Calculated properties

r²SCAN run on CsSbTe2 [R-3m] finished: density = 5.304 g/cm³, mean distance to the nearest neighbour = 3.294 Å, lattice constant a = 4.533 Å, lattice constant c = 26.90 Å, mean distance from the Cs site to its 6 nearest neighbours = 3.827 Å
PBEsol run on TiTaMnIr [F-43m] finished: bulk modulus = 249 GPa
TASK run on GaAl3PSb3 [Pm] finished: calculated band gap = 1.5 eV
r²SCAN run on GaAl5P6 [P-4m2], at p = 4 GPa finished: mean lattice thermal conductivity at 300 K = 54.72 W/(m K), lattice thermal conductivity across the c axis at 300 K = 62.21 W/(m K), lattice thermal conductivity along the c axis at 300 K = 39.73 W/(m K), mean lattice thermal conductivity at 300 K with a single isotope of each element = 55.46 W/(m K)
r²SCAN+rVV10 run on Co2P2SeS [P21] finished: formation energy = -0.6 eV per atom
HSEsol+SOC run on NaGeSb [P63mc] finished: volume = 27 Å³ per atom
rVV10 run on CuSiS3 [Pmma] finished: density = 2.966 g/cm³, mean distance to the nearest neighbour = 2.187 Å, lattice constant a = 10.34 Å, lattice constant b = 3.462 Å, lattice constant c = 5.878 Å, mean distance from S to its nearest neighbour = 2.165 Å
PBEsol0 run on CaPdO3 [C2/m] finished: calculated band gap = 3.7 eV
PET-MAD-S 1.6 (machine-learned potential) run on Cs4KNaAt6 [C2/m] (remark: doubtful: it relaxed to a cell whose proportions differ from the given one's by over 8%) finished: shear modulus (Hill average) = 4.16 GPa, Young's modulus (Hill average) = 10.93 GPa, highest zone-centre vibration of the computed cell = 136.2 cm⁻¹, energy of mixing from Cs2KAt3 and Cs2NaAt3 in the P-3m1 structure = -1.386 meV/atom, Poisson's ratio (Hill average) = 0.315, longitudinal speed of sound in a polycrystal = 1.832 km/s
PET-OMAD-S (machine-learned potential) run on Zn4Pt2InAl [P-6m2] finished: bulk modulus = 122 GPa
r²SCAN+D3(BJ)-ATM run on CsLuS2O8 [P-3m1] (remark: doubtful) finished: hole mass (harmonic mean over directions) = 4.778 m_e
r²SCAN run on BeZnCd2SeTe3 [Amm2] finished: volume = 29 Å³ per atom